First-principles data

Within rVV10, monoclinic NaH₃Se₂O₆ in P2₁/c is found to have a formation energy per atom of -1.1 eV/atom. In the lab, NaH3Se2O6 (P21/c) shows a formation enthalpy of -1316.6 kJ/mol (single crystal, 298.15 K, solution/reaction calorimetry).

rutile TiO2 in P42/mnm was studied in B3LYP, where its isotropic modulus of rigidity equals 123 GPa, its E_iso equals 313 GPa, its effective isotropic Poisson ratio equals 0.269, its elastic stiffness constant C11 equals 286 GPa, its elastic stiffness constant C12 equals 177 GPa and its elastic stiffness constant C13 equals 160 GPa. As measured, it has a shear modulus of 111.5 GPa (polycrystal, 298 K, density 4250 kg/m3, read from graph), a Young's modulus of 283 GPa (rutile, ceramic), a Poisson's ratio of 0.28 (296 K, purity 99.6%, sample density 4.01 g/cm3), a C11 of 267.4 GPa (rutile, single crystal), a C12 of 176 GPa (rutile, single crystal, 293 K) and a C13 of 150 GPa (rutile).

Within optB88-vdW, orthorhombic Cd₂SnO₄ is found to have a theoretical minimum direct band gap of 0.49 eV.

tetragonal Zr-Au compound ZrAu₂ in I4/mmm was studied in DFT (LDA), where its spin magnetic moment of Zr equals 0.00 μB.